First-principles data

The (010) surface of CuNbO3 [P-1] (4.5 Å film) was studied in PBEsol, where its electron affinity χ equals 4.56 eV.

Within BEEF-vdW, BaTa2O6(11-20) [P-31m] (10.7 Å thick film) (remark: doubtful: it includes the strain energy of another functional's geometry) is found to have a surface energy per unit area of 0.82 J/m2.

The (10-10) surface of Zr2Ga [P63/mmc] (4.2 Å film) was studied in r²SCAN+D3(BJ), where its work function φ equals 3.65 eV.

A neutral Ag monovacancy (V_Ag) (site 1 of 3) in Sc6IrAg5 [C2/m] (cell size N_atoms = 36) was studied in r2SCAN, where its mean outward displacement of first-shell atoms from the defect site equals -0.021 angstrom and its largest displacement magnitude among host-lattice atoms equals 0.126 angstrom.